RhBiS2 (R-3m), Se dopant on a S site (SeS), site fraction 1/14 | optPBE-vdW | DOS within ~0.4 eV of E_F 0.292 states/eV per atom
MgY3N (R-3c), (10-10) facet, 7.9 Å slab | HSE | workfunction 2.83 eV